CsAg₂F₃ (space group Immm) by DFT-HSE06 (remark: without LO-TO splitting) → highest-frequency Γ mode without LO–TO splitting 290 cm⁻¹
Zr₂TaSiC₄ (space group P3m1), under biaxial strain of +3% in the (112̄0) plane by DFT-r2SCAN (remark: without LO-TO splitting) → highest-frequency Γ mode without LO–TO splitting 704 cm⁻¹
CuPSe (space group Pmn2₁) by DFT-PBEsol (remark: without LO-TO splitting) → highest-frequency Γ mode without LO–TO splitting 366 cm⁻¹
ordered Sn₀.₁₂₅Ge₀.₇₅Si₀.₁₂₅ (space group P3m1), at 1.5 GPa by N12 (remark: without LO-TO splitting) → highest-frequency Γ mode without LO–TO splitting 370 cm⁻¹